asymmetric Σ9[1-10](11 11 -1)/(-1-11) tilt GB of an fcc Ir bicrystal by r2SCAN meta-GGA => site-to-nucleus distance of the largest interstitial site 2.15 Å
NH3* dissociation to NH2* and H* on the Ru(0001) surface with 1.3 preadsorbed EtCp ligands per nm², periodic surface cell of 1.59 square nanometres by harmonic transition-state theory on RPBE//rev-vdW-DF2 (remark: any barrier to entering the layer is left out) => log10 of the reactive sticking coefficient at 300 °C, neglecting site blocking by the layer -10.2
amorphous In-Ga-Zn oxide (In:Ga:Zn = 1:3:2), O atom (bonded to 2 Ga and 2 Zn; 3.04 Å from the defect) at an O vacancy holding one H (charge -1; as H on metal; the missing O was bonded to 1 In, 1 Ga and 2 Zn; nearest metals Ga at 1.5 Å, Zn at 1.9 Å, Zn at 2.6 Å, In at 2.7 Å and Ga at 3.6 Å) by LAK on r²SCAN geometries (remark: such values missed their lab check; a learned potential made the glass; it may ionize in a larger cell; metals trap two of the electrons, and in HSE06 such forms are almost never as stable as charge +1) => electric quadrupole coupling constant C_Q of the O-17 nucleus -1.86 MHz
ordered Hf0.5Zr0.5O2 [Pc], Sr substitutional on Hf, -2 charge state, polar o-phase, Hf and Zr ordered on alternate (001) planes by r2SCAN meta-GGA => avg. Bader charge (2 Hf sites, 3.6 Å from defect center) 2.65 e, QTAIM charge of a single Zr atom 3.7 Å away from the defect centre 2.65 e, QTAIM charge of a single Hf atom 3.8 Å away from the defect centre 2.62 e
amorphous InGaZnO4 of low density (5.24 g/cm³), Zn atom (bonded to 4 O; 2.52 Å from the defect) at interstitial H (charge -1; as a hydroxyl; nearest metals Ga at 2.5 Å, Zn at 2.5 Å, In at 2.7 Å, Zn at 3.0 Å and In at 3.1 Å) by r2SCAN meta-GGA (remark: such values missed their lab check; a learned potential made the glass; it may ionize in a larger cell; metals trap two of the electrons, and in HSE06 such forms are almost never as stable as charge +1; includes a lasting rearrangement of the glass) => ⁶⁷Zn NMR quadrupolar coupling parameter C_Q 26.5 MHz, electric field gradient asymmetry parameter 0.74
Kr–Cd pair (neutral atoms, isolated), lowest state found, referenced to the free atoms by scalar-relativistic MP2 (remark: not checked against measurements) => pair potential V(r) at r = 1.6 Å 19.50 eV, pair potential V(r) at r = 1.8 Å 9.784 eV, pair potential V(r) at r = 2 Å 5.111 eV, pair potential V(r) at r = 2.2 Å 2.770 eV, pair potential V(r) at r = 2.4 Å 1.535 eV, pair potential V(r) at r = 2.6 Å 0.852 eV
methylated amorphous SiO2 with 2.8 Si-CH3/nm² and 1.4 OH/nm² (model of SiOCH), reaction O-H* + AlH3(NMe3) → O-AlH2(NMe3)* + H2 (AlH3(NMe3) = trihydrido(trimethylamine)aluminium), 1.45 nm² periodic slab model by r²SCAN+rVV10 (remark: not checked against measurements; one patch of a glass that a learned potential made; the slab may have a lower form) => reaction energy to the adsorbed products, relative to the separated reactants -2.01 eV, overall reaction energy, separated reactants to separated products -1.98 eV, by-product desorption energy 0.04 eV
non-crystalline SiC hydrogenated to 42 at.% H (cell formula Si40C44H60), one Xe atom, bottleneck geometry for a single cell: centre to nearest atom of the empty glass 1.04 Å, shortest guest–glass separation Xe···H 2.36 Å by PBE0-D3(BJ) on r²SCAN+rVV10 geometries (remark: not checked against measurements; the glass is a bond-switching model; the top is approximate, as no saddle converged) => activation energy of permeability (peak of the lowest-barrier path across the glass, gas-phase reference) 3.88 eV, activation energy for diffusion, from the most stable site to the top of the easiest path through the glass 3.47 eV
CuCl2(001) slab, reaction Cu* + 2 Cl* + 2 Hacac(g) → Cu vacancy + Cu(acac)2(g) + 2 HCl(g) at a top Cu atom (originally bonded to 4 Cl), in-plane supercell area: 1.67 nm2 by rev-vdW-DF2//r²SCAN+rVV10 (remark: r2SCAN+rVV10 missed its lab check on which materials etch; a lower magnetic state may exist; its electronic state is in doubt) => net reaction energy per atom removed 2.69 eV
free-standing InSe monolayer with Ge at the Se site by HSE06 hybrid DFT (remark: such sites, shapes and spins missed their lab check) => net spin polarization N_↑ − N_↓ in the -2 charge state 0.0 μ_B, nearest-neighbor Ge–In distance in charge state -2 2.64 Å, Bader charge of Ge for the defect in charge state -2 -0.27 e
B solute atom in the [001]-tilt Σ5 (210) symmetric grain boundary of bcc W, A = 0.90 nm² per solute by DFT (PBEsol) (remark: only its sign in r2SCAN was checked against measurements) => effect of solute on work of separation, per solute atom, Rice-Wang (positive = cohesion-enhancing, negative = embrittling), ground-state solute site on either fracture surface 0.33 eV
Si(NH2)2(OH)-NH2 + HF reaction in water (Si–N bond breaking, silicon nitride cluster model), 3 additional explicit water molecules, 1 M etchant, associative mechanism by ωB97M-V/SMD//B3LYP-D4 (remark: this method missed its lab check; the change with temperature is unreliable; ωB97M-V's Si-N barriers are far below those from measured etch rates) => activation free energy at 80 °C (largest rise from the reactants or any earlier minimum) 19.3 kJ/mol, log10 of the Eyring rate constant per bond (s⁻¹) at 80 °C and 1 M etchant 10.0
clean Si0.75Ge0.25(001)-(2×1) surface, pseudomorphically strained to Si (−1.0% strain), reaction C (adatom) + Si (top layer) → C (top layer) + Si (adatom) (an adatom's exchange into the top layer), 2.36 nm² simulation cell by RPBE//r²SCAN+rVV10 (remark: not checked against measurements; one random arrangement of the alloy) => E_rxn -0.23 eV
NiAl (nickel monoaluminide) [Pm-3m], isolated 0.81 nm thick (110) slab, 4 monolayers by r2SCAN meta-GGA (remark: this method missed its lab check on elements' work functions) => Φ 4.82 eV
gas-phase reaction PCl3 → PCl2 + Cl by ωB97M(2)//PBE0-D3(BJ) => DH_298 (bond dissociation enthalpy) 319.1 kJ/mol
gas-phase dissociative ionization e⁻ + Hf(OMe) → Hf + OCH3⁺ (rearranged) + 2 e⁻ by B2GP-PLYP-D3(BJ)//ωB97X-D3(BJ) (remark: not checked against measurements; an atom's spin-orbit lowering may be too small) => thermodynamic threshold energy at 0 K 12.48 eV
clean Cu(111) surface, C atom (bonded to 3 H and C) of intact adsorbed BuSH, at a coverage of 1.14/nm² by r²SCAN on r²SCAN+rVV10 geometries => Bader atomic charge q(C) in the electronic ground state 0.07 e
amorphous In-Ga-Zn oxide (In:Ga:Zn = 1:3:6), In atom (bonded to 5 O; 2.67 Å from the defect) at an O vacancy holding two H (charge +2; as one H on metal and a hydroxyl; the missing O was bonded to 1 Ga and 3 Zn; nearest metals Ga at 1.8 Å, Zn at 2.1 Å, Zn at 2.3 Å, Zn at 2.8 Å and Zn at 3.3 Å) by HSE06 on r²SCAN geometries (remark: such values missed their lab check, which had only other elements; a learned potential made the glass; the structure isn't a minimum in HSE06) => ¹¹⁵In quadrupole coupling C_Q (eQV_zz/h) 191 MHz
In0.25Ga0.75N(000-1) with adsorbed H, reaction Mg(C5H5)2(g) + H* → MgC5H5* + C5H6(g) (exchange with a surface group; the molecule's C atom bonds to the surface group's H atom, and the rest of the molecule stays on the surface) at a surface N atom, three-quarters of the surface atoms H-terminated, A = 1.11 nm² per cell by RPBE//r²SCAN+rVV10 (remark: not checked against measurements; a higher saddle may lie on the way; a lower path may exist; one random arrangement of the alloy) => surface reaction barrier from the adsorbed reactant, E_act 2.43 eV, saddle-point energy relative to the separated reactants 2.65 eV, ΔE‡_rev (adsorbed products) 2.11 eV, effective energy barrier including the desorption step (largest climb from any state to any later state) 2.65 eV
breithauptite (nickel monoantimonide) by PBEsol + Boltzmann transport with electron-phonon scattering (remark: the same calculation in r2SCAN missed its lab check; may not be converged) => phonon-limited electrical resistivity along a at 295 K 7.90 micro-ohm cm, c-axis phonon-limited resistivity at 295 K 10.3 micro-ohm cm, phonon-limited electrical resistivity at 295 K from the direction-averaged conductivity 8.58 micro-ohm cm, electron mean free path λ at 295 K, from the ρλ product and the phonon-limited resistivity 11.1 nm
the reaction CH3CH2CH2CH2* → CH3CH2CH2CH* + H* on Ni(111) by rev-vdW-DF2 (remark: not checked against measurements) => reaction energy with each species adsorbed separately -0.24 eV
CoSi2 (cobalt disilicide) [Fm-3m], Au diffusion by exchange with a vacancy, at a Si lattice site with a paired Si vacancy, rich limits bounded by the pure elements or by spontaneously forming vacancies, no competing compounds included by r2SCAN meta-GGA (remark: this method missed its lab check; diffusion in real samples may be far faster) => activation energy of diffusion with equilibrium vacancies, Co-rich 2.27 eV, activation energy of diffusion with equilibrium vacancies, Si-rich 2.88 eV
Al (aluminium) [Fm-3m], open step edge parallel to [11-2] between (111) terraces, obtained from the unreconstructed stepped (465) surface with single-layer steps and 14.2 Å terraces by DFT (PBEsol) => relaxation-induced lowering of the step energy E_step per repeat unit along the edge 89 meV, excess broken bonds over the flat terrace per repeat unit of the step edge (bond length ≤ 3.41 Å) 4, unit cell length along the step edge 4.92 Å, step height 2.32 Å
homogeneous gas-phase silylation step RhCl(CO)2 + Si2Cl6 → Rh(SiCl3)(CO)2 + SiCl4 by transition-state theory with Eckart tunneling on ωB97M-V//ωB97X-D3(BJ) (remark: not checked against measurements; overstated, as the saddle lies below the reactants) => common logarithm of the high-pressure limiting rate coefficient in cm³ molecule⁻¹ s⁻¹ at 100 °C -14.6, common logarithm of the high-pressure limiting rate coefficient in cm³ molecule⁻¹ s⁻¹ at 200 °C -14.9, common logarithm of the high-pressure limiting rate coefficient in cm³ molecule⁻¹ s⁻¹ at 300 °C -15.1, common logarithm of the high-pressure limiting rate coefficient in cm³ molecule⁻¹ s⁻¹ at 400 °C -15.2